{"formula": "Mg3NiO4", "sg": "Pm-3m", "case": "Fe(Ni) center, on 1 of 8 sublattice sites", "xc": "r2SCAN meta-GGA", "lattice constant a [Å]": 4.194, "change in volume per atom [%]": 0.385}
{"formula": "zinc-blende mercury selenide", "case": "Ti(Hg) center, on 1 of 16 sublattice sites", "xc": "r2SCAN meta-GGA", "lattice constant a [Å]": 6.179, "mean distance from the doped site to its 4 nearest neighbours [Å]": 2.496, "change in volume per atom [%]": -0.193}
{"formula": "AcOH", "sg": "F-43m", "case": "As(O) center, on 1 of 8 sublattice sites", "xc": "r2SCAN meta-GGA", "lattice constant a [Å]": 6.030, "mean distance from the doped site to its 4 nearest neighbours [Å]": 2.824, "change in volume per atom [%]": 6.731}
{"formula": "Ta2O5", "sg": "Pmmn", "case": "Si substituting for O (site 1 of 3), 5% Si", "xc": "r2SCAN meta-GGA", "lattice constant a [Å]": 3.804, "lattice constant b [Å]": 13.39, "lattice constant c [Å]": 3.902, "mean distance from the doped site to its 2 nearest neighbours [Å]": 2.052, "change in volume per atom [%]": 2.751}
{"formula": "BaInAuGe2", "sg": "I4mm", "case": "Bi(Ge) center, on 1 of 10 sublattice sites", "xc": "r2SCAN meta-GGA", "lattice constant a [Å]": 4.840, "lattice constant c [Å]": 10.79, "mean distance from the doped site to its 4 nearest neighbours [Å]": 2.952, "change in volume per atom [%]": 2.497}
{"formula": "Yb5Ag3", "sg": "Fmmm", "case": "Hf(Yb) center (9-fold site), on 1 of 20 sublattice sites", "xc": "DFT (PBEsol)", "lattice constant a [Å]": 10.84, "lattice constant b [Å]": 10.83, "lattice constant c [Å]": 13.99, "mean distance from the doped site to its 9 nearest neighbours [Å]": 3.185, "change in volume per atom [%]": -1.837}
{"formula": "FeCo4Pd5PtCu", "sg": "Pm", "xc": "r2SCAN meta-GGA", "remark": "doubtful: the k-mesh, or the interpolation on it, may be too coarse", "lattice constant a [Å]": 5.440, "lattice constant b [Å]": 2.713}
{"formula": "MgVCo2", "sg": "P4/mmm", "xc": "r2SCAN meta-GGA", "lattice constant a [Å]": 2.893, "lattice constant c [Å]": 6.179}
{"formula": "niobium monosulfide", "sg": "P3m1", "case": "Pb(Nb) center, on 1 of 18 sublattice sites", "xc": "r2SCAN meta-GGA", "lattice constant a [Å]": 3.328, "lattice constant c [Å]": 3.364, "mean distance from the doped site to its 6 nearest neighbours [Å]": 2.714, "change in volume per atom [%]": 3.274}
{"formula": "Fe9Al15O32", "sg": "C2/m", "case": "Cl(O) center (site 11 of 12), on 1 of 32 sublattice sites", "xc": "r2SCAN meta-GGA", "remark": "not the ground state", "lattice constant a [Å]": 10.21, "lattice constant b [Å]": 5.783, "lattice constant c [Å]": 19.02, "mean distance from the doped site to its 4 nearest neighbours [Å]": 2.388, "change in volume per atom [%]": 1.885}
{"formula": "1T-niobium disulfide", "case": "Zn(Nb) center, on 1 of 9 sublattice sites", "xc": "r2SCAN+D3(BJ)", "lattice constant a [Å]": 3.406, "lattice constant c [Å]": 5.827, "mean distance from the doped site to its 6 nearest neighbours [Å]": 2.494, "change in volume per atom [%]": 1.216}
{"formula": "SrCO3", "sg": "Imm2", "xc": "HSE06 hybrid DFT", "lattice constant a [Å]": 3.846, "lattice constant b [Å]": 6.913, "lattice constant c [Å]": 5.200}
{"formula": "ordered ZnS0.25Se0.75", "sg": "Amm2", "case": "Te(S) center, 16.7% Te substitution", "xc": "HSE06 hybrid DFT", "lattice constant a [Å]": 4.002, "lattice constant b [Å]": 8.006, "lattice constant c [Å]": 11.32, "mean distance from the doped site to its 4 nearest neighbours [Å]": 2.616, "change in volume per atom [%]": 1.548}
{"formula": "Ta2PtAl3", "sg": "P6_3/mmc", "xc": "r2SCAN meta-GGA", "lattice constant a [Å]": 5.163, "lattice constant c [Å]": 8.001, "density [g/cm³]": 11.47, "mean distance to the nearest neighbour [Å]": 2.627, "shortest distance between two atoms [Å]": 2.514}
{"formula": "Ti3Ni4As4", "sg": "I-42m", "xc": "r2SCAN meta-GGA", "lattice constant a [Å]": 5.578, "lattice constant c [Å]": 11.03}
{"formula": "TaWMo5", "sg": "I4mm", "xc": "r2SCAN meta-GGA", "lattice constant a [Å]": 3.169, "lattice constant c [Å]": 22.26}